Relaxed structures from a DFT study of the aqueous cleavage of the Si-Si bond of Si(OH)3-SiF3 (a cluster model of silicon) by HF; 3 further explicit waters

They can include metastable forms and fragments. Learned potentials proposed many of the starting structures.

The reactants' complex (4 F, 10 H, 6 O and 2 Si atoms, singlet), relaxed in B3LYP-D4 in a continuum of water:
22
pbc="F F F"
O -1.646 0.488 -0.863
Si -0.949 0.601 0.63
O -0.923 -0.811 1.424
O 0.48 1.331 0.412
Si -2.235 2.015 1.969
F -2.302 3.527 1.435
F -3.766 1.554 2.095
F -1.713 2.134 3.48
F 0.013 -2.909 0.212
O 0.054 -0.439 -2.892
O 2.781 -0.065 0.352
O 1.55 -1.895 -1.25
H -2.507 0.046 -0.95
H -0.589 -1.647 0.993
H 1.34 0.833 0.419
H 0.751 -2.442 -0.497
H 0.524 0.302 -3.306
H -0.58 -0.025 -2.266
H 3.071 -0.416 1.21
H 3.549 0.411 -0.005
H 2.069 -1.253 -0.701
H 1.028 -1.338 -1.903

The products' complex (4 F, 10 H, 6 O and 2 Si atoms, singlet), relaxed in B3LYP-D4 in a continuum of water:
22
pbc="F F F"
O -3.728 -0.772 -0.351
Si -2.323 0.057 -0.437
O -1.485 -0.603 -1.649
O -1.511 0.164 0.961
Si 0.873 2.037 0.846
F 0.33 1.947 -0.647
F -0.244 2.865 1.641
F 2.118 3.041 0.83
F -2.708 1.579 -0.803
O 0.04 -1.921 1.49
O 2.739 0.556 -0.565
O 0.983 -1.465 -1.059
H -4.411 -0.48 0.271
H 1.159 0.805 1.545
H -0.981 -0.634 1.25
H 1.365 -2.14 -1.64
H -0.423 -2.769 1.563
H 0.458 -1.927 0.596
H 3.523 0.3 -0.053
H 3.09 1.012 -1.347
H 1.677 -0.766 -0.952
H -0.543 -0.888 -1.492

An intermediate (4 F, 10 H, 6 O and 2 Si atoms, singlet), relaxed in B3LYP-D4 in a continuum of water:
22
pbc="F F F"
O -0.209 -0.053 -1.262
Si 0.778 -1.153 -0.129
O 1.823 -1.343 -1.4
O -0.609 -2.059 0.072
Si 1.142 0.577 1.404
F 0.492 0.288 2.85
F 0.589 2.04 1.02
F 2.701 0.834 1.722
F 1.699 -2.146 0.929
O -2.375 1.061 -0.397
O -2.729 -0.84 1.497
O 1.207 1.796 -2.46
H -1.069 0.388 -0.929
H 2.609 -1.872 -1.197
H -0.478 -2.847 0.622
H 2.153 1.583 -2.408
H -2.174 1.933 -0.024
H -2.602 0.485 0.379
H -2.007 -1.346 1.065
H -2.384 -0.616 2.376
H 1.117 2.637 -1.982
H 0.326 0.652 -1.748

An intermediate (4 F, 10 H, 6 O and 2 Si atoms, singlet), relaxed in B3LYP-D4 in a continuum of water:
22
pbc="F F F"
O -0.683 1.159 -2.963
Si -0.961 0.882 -1.333
O -1.365 -0.678 -0.78
O -0.689 2.061 -0.152
Si 1.395 0.323 -1.256
F 2.125 -0.04 0.164
F 2.381 1.496 -1.811
F 1.854 -0.95 -2.165
F -2.611 1.31 -1.472
O -0.66 -1.333 1.649
O -0.186 1.063 2.384
O 1.605 -2.547 1.527
H -1.453 1.452 -3.478
H -2.314 -0.884 -0.824
H -1.447 2.644 0.022
H 0.738 1.202 2.643
H -0.44 -0.396 2.032
H -0.945 -1.154 0.691
H 2.135 -1.908 1.017
H -0.286 1.513 1.509
H 1.589 -3.353 0.986
H 0.218 -1.861 1.608

An intermediate (4 F, 10 H, 6 O and 2 Si atoms, singlet), relaxed in B3LYP-D4 in a continuum of water:
22
pbc="F F F"
O -0.983 0.873 -2.638
Si -2 0.854 -1.38
O -2.012 -0.603 -0.613
O -1.796 1.991 -0.255
Si 2.029 0.217 -1.448
F 2.362 -1.332 -0.85
F 2.336 1.018 0.015
F 3.53 0.481 -2.124
F -3.446 1.126 -2.018
O -0.746 -0.862 1.722
O 0.161 1.56 1.597
O 1.242 -2.395 1.431
H -0.025 0.678 -2.419
H -1.982 -1.418 -1.142
H -1.084 1.909 0.428
H 0.269 2.129 2.376
H -0.361 0.078 1.797
H -1.264 -0.857 0.864
H 1.687 -2.117 0.603
H 1.034 1.512 1.153
H 0.994 -3.324 1.297
H 0.057 -1.519 1.603
